half-Heusler ScRhTe, (1 1 1) face, top layer Sc, then Rh | r²SCAN | work function 3.35 eV
WC-type molybdenum monocarbide, (10-11) face, top layer Mo, then C | r²SCAN | work function 3.91 eV; vs experiment: MoC (phase not stated): work function = 3.8 eV
δ-hafnium(III) nitride, (1 1 1) face, top layer Hf, then N | r²SCAN | work function 4.60 eV; vs experiment: HfN (Fm-3m): work function = 3.7 eV
Pt2AuZn4 (Cmmm, no. 65), (0 0 1) face, top layer AuZn2, then Pt2Zn2 | r²SCAN | work function 4.69 eV